First-principles data

## Ca2YAu3 (Cmmm, no. 65)
r²SCAN+rVV10 results
calculated density: 9.20 g/cm3
ΔE vs. competing phases: 22 meV/atom
cohesive energy (E_coh): 4.20 eV per atom
Fermi-level density of states: 0.57 per eV per atom

## Cu5In (P-62m, no. 189)
DFT (r2SCAN) results
calculated density: 9.21 g/cm3
ΔE vs. competing phases: 35 meV/atom
cohesive energy (E_coh): 3.63 eV per atom
Fermi-level density of states: 0.28 per eV per atom

## Sc3MgRu2 (P4/mmm)
DFT (PBEsol) results
calculated density: 5.43 g/cm3
ΔE vs. competing phases: -7 meV/atom
Fermi-level density of states: 0.62 per eV per atom

## FeIn3Ti2O10 (P2_1, no. 4)
r²SCAN+U results
calculated density: 5.96 g/cm3
ΔE vs. competing phases: 11 meV/atom